When interstitial Cu at the Σ7 (21-30) twin boundary in WC-type TaN (preferred segregation site, areal solute density 1/0.90 nm⁻²) is calculated with DFT-r2SCAN, the nearest N neighbour distance from the Cu solute is 1.93 Å, the nearest Ta neighbour distance from the Cu solute is 2.41 Å, the Bader charge on the Cu solute atom is -0.49 e and the V_Voronoi of the Cu solute is 12.3 Å^3.